DFT results

ωB97M-V//ωB97X-D3(BJ) run on gas-phase dissociation Fe(C2Me2)(CO)4⁺ → Fe(CO)4 + MeC≡CMe⁺, C2Me2: 2-butyne (remark: not checked against measurements; the double hybrid and the other functionals disagree; a ground state's spin is unsure) finished: dissociation energy at 0 K = 3.51 eV
ωB97M-V//ωB97X-D3(BJ) run on gas-phase dissociation TeMe(NEt2)⁻ (in loosely held pieces) → TeMe + NEt2⁻ (remark: not checked against measurements) finished: dissociation energy at 0 K = 1.35 eV